Q: What does rev-vdW-DF2 give for solid Mo2Cl10 (molecular crystal, space group Pnma, 4 formula units per primitive cell) (remark: the crystal's vibrations may need more k-points; the crystal's electronic state is unsure)?
A: The lowest optical phonon wavenumber at Γ is 23 cm-1.